First-principles data

* substrate-free Hf$_{0.5}$Zr$_{0.5}$O$_2$ film with a thickness of 16 cation layers, cut parallel to the (101) plane of the polar Pca21 crystal, polarization along the c axis, alternating Hf/Zr layers, bare surfaces: r2SCAN+rVV10 (remark: this method missed its lab check; it may have no barrier to the lower form; only metastable) bulk-referenced out-of-plane strain between cation planes 9 and 10 (labeled from the face with positive bound polarization charge) 0.8 %, bulk-referenced out-of-plane strain between cation planes 10 and 11 (labeled from the face with positive bound polarization charge) 1.1 %, bulk-referenced out-of-plane strain between cation planes 11 and 12 (labeled from the face with positive bound polarization charge) 2.0 %, bulk-referenced out-of-plane strain between cation planes 12 and 13 (labeled from the face with positive bound polarization charge) -0.5 %